With PBEsol, we obtain for diffusion of the pair of substitutional Ti and a vacancy on Si sites along the (112)[1-10] symmetric tilt grain boundary in C11b MoSi2 (remark: not checked against measurements) a segregation energy from the same defect in bulk MoSi2 (negative if bound) of -2.23 eV.